According to r2SCAN+SOC, ZrTiVN4 (space group Cmc21) has a mean density of states in a window of roughly ±0.4 eV centred on E_F of 0.292 states/eV per atom.
At the DFT-PBEsol level, tetragonal K2 Se4 Sn1 Zn1 (space group I4̄2m, #121) (in the unit cell of Tl₂ZnSnSe₄) shows an elastic tensor component C33 of 76.24 GPa, an elastic tensor component C44 of 12.53 GPa, a polycrystalline Poisson's ratio ν (Hill average) of 0.256, a longitudinal acoustic velocity (polycrystalline average) of 3.197 km s⁻¹, a polycrystalline transverse sound velocity of 1.830 km s⁻¹ and an elastic Debye temperature θ_D of 204.1 K.
At the DFT-PBEsol level, triclinic Ba1 La1 Nb1 O6 Zn1 (space group P1, #1) (uniaxial strain ∥ [001]: -1%) shows a maximum distance from Ba to its first-shell neighbors of 3.144 Å and an average transverse strain of 0.352 %.
At the PET-OMAD-S (machine-learned potential) level, orthorhombic Ge2 Mo2 Nb1 Si4 (space group Fmm2, #42) shows an atomic volume of 14.2 A^3/atom.
At the DFT (LDA) level, BaSrHg2P2 (space group P-3m1) shows a min. optical phonon freq. at Γ (imag. as negative) of 56.02 cm^-1.
At the MACE-MPA-0 (machine-learned potential) level, trigonal Al3 Ni2 Rh1 (space group P3m1, #156) shows an atomic volume of 13.4 A^3/atom.
According to DFT-PBEsol, tetragonal B1 Sb1 (space group P4₂/mnm, #136) (strained +1.2% in shear between [110] and [001]) has a hole effective mass m_h* harmonically averaged over directions of 0.285 mₑ, a strain energy of 0.573 meV per atom and a σ_shear of 0.873 GPa.
According to DFT-HSE06, monoclinic Mg1 Mn1 O8 W2 (space group P2, #3) (120° spin-spiral state) has a maximum local spin moment of 4.512 μB and an energy relative to the ferromagnetically initialized state of -4.697 meV per Mn atom.
According to DFT-r2SCAN, orthorhombic Pt1 Ru7 (space group Fmm2, #42) (uniaxial strain ∥ [010]: +1%) has a unit-cell edge length a of 5.421 Å, a b-axis lattice constant of 8.684 Å, a lattice constant c of 9.394 Å, a mass density of 13.56 g/cm3, an avg. NN distance r_NN of 2.660 Å and a shortest Ru–neighbor distance in the first coordination shell of 2.653 Å.
At the vdW-DF3-opt1 level, KAuCdS2 (space group P2/c) (+1% uniaxial strain along [100]) shows a theoretical lowest direct band-gap energy E_dir of 2.313 eV.
At the DFT-HSE06 level, ScCd3AlO6 (space group R3m) shows a theoretical lowest direct band-gap energy E_dir of 2.122 eV.
According to DFT-HSE06, monoclinic Br4 I2 K2 Ti1 (space group C2/m, #12) has a theoretical band gap E_g of 2.44 eV.